Simulation summary

alpha-Rh2As; the relaxation of a second structure type (r²SCAN); change in DFT band gap on going to the rutile structure: 0.00 eV; volume change on transformation to the rutile structure: 14.3 %